First-principles data

With BEEF-vdW, we obtain for Fr3RbCu3Ag in Fmmm (remark: doubtful: it includes the strain energy of another functional's geometry) an enthalpy of mixing ΔH_mix from the Pmmm end members Fr3RbAg4 and Fr3RbCu4 of 1.320 meV/atom.